Computed values

formula & case & functional & remark & result \\
\hline
O at an interstitial site in amorphous In-Ga oxide (In:Ga = 2:1 at. ratio) & at a site where it rests at charge 0 as a peroxide ion, with O bonded to Ga at 1.96 Å, Ga at 2.23 Å, and O bonded to Ga at 1.96 Å, In at 2.28 Å, Fermi level at the conduction band minimum, against ½O2 & HSE06 (relaxed in HSE06) & a learned potential made the glass; not checked against measurements, and a related check on crystals missed; one site in one model & formation energy (charge 0) 1.20 eV; formation energy (charge -1) 0.69 eV; formation energy (charge -2) -0.34 eV \\
CH$_3$C(C)OH on the (211) surface of iridium & - & rev-vdW-DF2 & this method missed its lab check & formation energy (against CH4(g), H2O(g) and H2(g)) 2.12 eV \\
substitutional N at the O site in low-density amorphous InGaZnO$_4$ (ρ = 4.75 g/cm³) & O site with d(O–Ga) = 1.82 Å and d(O–In) = 2.07, 2.17 Å in the defect-free cell, ε$_F$ at CBM, μ = ½E(N$_2$) and ½E(O$_2$) & DFT-r2SCAN & a learned potential made the glass; not checked against measurements, and a related check on crystals missed; a single hole may be bound too weakly; one site in one model & formation energy (charge 0) 4.66 eV \\
SiH$_2$ on the (321) surface of molybdenum & - & rev-vdW-DF2 & this method missed its lab check; some starts fell apart, so it may be short-lived & formation energy (against SiH4(g) and H2(g)) -2.13 eV \\
one Cl atom replacing one O atom in amorphous In-Ga-Zn oxide (In:Ga:Zn atomic ratio 1:4:1) & O site, pre-defect bonds to Ga of 1.88/1.89/2.00 Å, E$_F$ = E$_C$, vs. ½Cl$_2$ and ½O$_2$ & DFT-r2SCAN & a learned potential made the glass; not checked against measurements; one site in one model; may include the glass's own relaxation; includes a lasting rearrangement of the glass & formation energy (charge +1) 2.40 eV \\
near-interfacial H_i defect in the SiO$_2$-on-Si(001) structure (model #2) & 0.1 Å into the Si from interface 2, bonded to 2 Si at charge +1, bonded to 1 Si at charge -1, Fermi level at the VBM of Si, against H2 molecules & DFT-r2SCAN & one site in one model; not checked against measurements & formation energy (charge 0) 0.83 eV; formation energy (charge -1) 1.75 eV \\
CNH2 adsorbed on Rh(111) & - & optB88-vdW//rev-vdW-DF2 & the same calculation in rev-vdW-DF2 missed its lab check & formation energy (against CH4(g), NH3(g) and H2(g)) 0.64 eV \\
N(CH$_3$)$_2$ on the (0001) surface of ruthenium & - & optB88-vdW//rev-vdW-DF2 & the same calculation in rev-vdW-DF2 missed its lab check & formation energy (against CH4(g), NH3(g) and H2(g)) 0.87 eV \\
one F atom replacing one O atom in amorphous In-Ga-Zn oxide (In:Ga:Zn atomic ratio 3:2:1) & site average, E$_F$ at the conduction-band edge, referenced to ½F$_2$ and ½O$_2$ & HISS & a learned potential made the glass; not checked against measurements; some of its traps are shallow in r2SCAN, and may ionise in a larger cell & formation energy (charge -1) 0.38 eV \\
c-C(CH$_2$CH$_3$)CH$_2$CH$_2$CHCH on CoAl(110) with mixed Al/Co termination & - & optB88-vdW//rev-vdW-DF2 & the same calculation in rev-vdW-DF2 missed its lab check & formation energy (against CH4(g) and H2(g)) 5.13 eV \\
CH adsorbed on Si-terminated CoSi$_2$(111) precovered with 8.1 O per nm² & in-plane cell area 1.12 nm² & RPBE//rev-vdW-DF2 & the same calculation in rev-vdW-DF2 missed its lab check on clean surfaces; the surface itself rearranges; the layer rearranges into a lower form than its reference; an adsorbed state may be short-lived; the layer has a lower arrangement that the search missed; the search may have missed a lower arrangement of the layer; may include a further rebuilding of the surface & formation energy (against CH4(g) and H2(g)) 1.71 eV; change in adsorption energy from the clean surface (positive if weaker) -0.59 eV \\
atomic H adsorbed on Si-terminated tetragonal MoSi2(112) precovered with 4.8 Si per nm² & 1.24 nm² cell & optB88-vdW//rev-vdW-DF2 & the same calculation in rev-vdW-DF2 missed its lab check on clean surfaces & formation energy (against H2(g)) -0.51 eV; change in adsorption energy from the clean surface (positive if weaker) 0.02 eV \\
SiH$_3$SiH$_2$SiH$_2$ adsorbate on the silicon-terminated (111) face of TiSi$_2$ in the C54 structure & - & r2SCAN+rVV10//rev-vdW-DF2 & the same calculation in rev-vdW-DF2 missed its lab check & formation energy (against SiH4(g) and H2(g)) -0.80 eV \\
CH3CHCH adsorbed on W(110) & - & RPBE//rev-vdW-DF2 & the same calculation in rev-vdW-DF2 missed its lab check; some starts fell apart, so it may be short-lived & formation energy (against CH4(g) and H2(g)) 2.17 eV \\
SiClOCH(CH2N(CH3)2)(CH3) adsorbed on Ni/Si-terminated NiSi(010) (axes b < a < c) & - & RPBE//rev-vdW-DF2 & the same calculation in rev-vdW-DF2 missed its lab check; some starts fell apart, so it may be short-lived & formation energy (against CH4(g), NH3(g), H2O(g), SiH4(g), HCl(g) and H2(g)) 4.20 eV \\
O vacancy near the Al$_2$O$_3$/4H-SiC(0001) interface & 2.2 Å into the amorphous Al2O3 from interface 2, the C face, (000-1), of 4H-SiC against Al2O3, at a site bonded to 3 Al, Fermi level at the VBM of 4H-SiC, against O2 molecules & HISS & one site in one model; includes a wider rearrangement of the stack; not checked against measurements & formation energy (charge +1) 4.34 eV \\